Q: What does r2SCAN + T-matrix and Boltzmann transport give for a Zr dopant on a Zn site in rhombohedral indium gallium zinc oxide (R3m) (ordered model, q = +2, n_def = 1×10²⁰ cm⁻³, T = 300 K, BTE-RTA without phonon-carrier scattering) (remark: this method missed its lab check on dopants that give free carriers; the defect's scattering is probably a little low; the real, disordered material conducts heat much less well)?
A: The frequency at which the cumulative κ_L reaches 50% of its total is 1.6 THz and the phonon mean free path at 50% cumulative thermal conductivity is 230 nm.